Simulation summary

BiI2Br in P1 was studied in SCAN+rVV10, where its energy relative to the composition-weighted average of BiBr3 and BiI3 in their R-3 forms equals 5.292 meV per atom.
Within HISS, Bi2IBr5 in P1 (remark: doubtful: it includes the strain energy of another functional's geometry) is found to have an energy relative to the composition-weighted average of BiBr3 and BiI3 in their R-3 forms of 1.491 meV per atom.